DFT results

* InAlO3 [P6_3/mmc], ε_biax = -1.5% in the (0001) plane: PET-OMAD-S (machine-learned potential) total energy per atom referenced to zero strain 5.506 meV atom⁻¹, avg. in-plane stress (+ = tension) -5.471 GPa
* TiMoCo6 [P4/mmm]: SevenNet-0 (machine-learned potential) cell volume per atom 11.6 Å3/atom